Calculated properties

Mn2Ge (space group #194), (10-10) facet, 14.2 Å thick film
functional: HSE06
net magnetization: 2.4 μ_B/atom

CrMnAl2 (space group #99)
functional: PBEsol
Debye temperature (elastic): 685.0 K

Zr5Ge3N (space group #193), B incorporated on the N sublattice, 1 out of 4
functional: SG4
D(E) averaged from about 0.4 eV below to about 0.4 eV above EF: 0.499 states/eV per atom

Zr2TiVC4 (space group #160), (11-20) facet, 7.9 Å thick film
functional: HSE06
calculated band gap Eg: 0.0 eV